Compound	Space group	Method	Heat of formation [eV/atom]	observed
SrLa2Al2TiO9	P3c1	DFT-r2SCAN	-3.6	-
Al5IrOs3Si	P4mm	DFT-r2SCAN	-0.7	-
Zn3Be12Cu8Zr2Sc4	I4/mmm	DFT-r2SCAN	-0.3	-
TiGe2O6	P321	DFT-HSE06	-2.2	-
In5LiSe8	P-42m	r2SCAN+rVV10	-0.8	-
Zn24Ir8B	P-1	DFT-r2SCAN	-0.2	-
Ni8La3CsGe6As2	P4/mmm	DFT-r2SCAN	-0.6	-
Ga2InP3	Cc	DFT-r2SCAN	-0.5	-
UOF4 (uranium oxytetrafluoride)	Cmc2_1	HSE06+D3	-3.3	UOF4 (phase not stated): formation enthalpy -1924.6 kJ/mol (298.15 K)
ReB	Pnma	DFT-r2SCAN	-0.1	-
Sn2Al3Ru8Ta3	Pm-3m	DFT-r2SCAN	-0.6	-
AlSr3O4F	P4/nmm	r2SCAN+rVV10	-3.4	-
Ir4Ni2Sr2KGe2Si2As2	I4/mmm	DFT-r2SCAN	-0.7	-
BaSr2TiO5	P4/ncc	r2SCAN+U	-3.2	-
IrSr3O6	P2_1/c	DFT-r2SCAN	-2.3	-
Zn3HgP8	Pc	DFT-r2SCAN	-0.2	-
YPr2Na3O6	C2/c	r2SCAN+rVV10	-2.9	-
Nb4Cu2O11	C2/c	DFT-r2SCAN	-2.4	-
Ni9O14	P-1	r2SCAN+U	-0.9	-
SnCdRhLi	R-3m	r2SCAN+rVV10	-0.4	-
Ru5Nd2B4	Fmmm	DFT-r2SCAN	-0.5	-
Al2Zr6Mg2Na2N3	P-3m1	DFT-r2SCAN	-0.9	-
WSc6N8	Fm-3m	DFT-r2SCAN	-1.8	-
La2MgPd2	P4/mbm	r2SCAN+rVV10	-0.7	-
Ba3SrC6	P-1	r2SCAN+rVV10	-0.2	-
Y4Ca5Ge10	Amm2	DFT-r2SCAN	-0.8	-
GaTe	R3m	r2SCAN+rVV10	-0.4	GaTe (C2/m): formation enthalpy -78.8 kJ/mol (298 K, calorimetry)
Ta2Sc5C6F2	R-3m	DFT-r2SCAN	-1.4	-
CuNi2Co2	I4/mmm	DFT-r2SCAN	0.0	-
Re5NbTa4	I4/mmm	DFT-r2SCAN	-0.5	-
SnCaRb2O4	Pbcm	r2SCAN+rVV10	-2.2	-
Fe19As10	P4	DFT-r2SCAN	0.0	-